Computed values

At the r2SCAN+rVV10//rev-vdW-DF2 level, the dissociation of an adsorbed C6 chain into CCCCC* and C* on the Mo(321) surface (chain-C6: a chain of bare carbon atoms) (remark: the same calculation in rev-vdW-DF2 missed its lab check) shows a forward barrier E$_{a}$,fwd, referenced to the adsorbed reactant of 1.18 eV. According to optB88-vdW//rev-vdW-DF2, the surface reaction N$_{2}$H$_{4}$(ad) → NH$_{2}$NH(ad) + H(ad) on ethylbenzene-modified Ru(0001) (1.3 molecules nm⁻²) (1.59 nm² cell, PhEt: ethylbenzene) (remark: the same calculation in rev-vdW-DF2 missed its lab check on clean surfaces' barriers) has a forward barrier E$_{a}$,fwd, referenced to the adsorbed reactant of 0.88 eV and an activation energy of the reverse reaction from the separately adsorbed products of 1.60 eV.